When Ag2PbS3 (Cmc21, No. 36) is calculated with r2SCAN, the incompressibility is 51 GPa.

We ran r2SCAN on Sr3Ca3Ru4O14 (P1) and found that its incompressibility is 162 GPa.